Simulation summary

Within PBE0, the Ti-Mg pair (Ti_Hf–Mg_Hf) in orthorhombic Hf1 O2 [Pca2₁] (remark: Mg_Hf–Ti_Hf(-4) may not be converged) is found to have a binding energy Eb for (Mg_Hf-Ti_Hf)[4-] from Mg_Hf[2-] + Ti_Hf[2-] (positive means attraction) of -0.58 eV.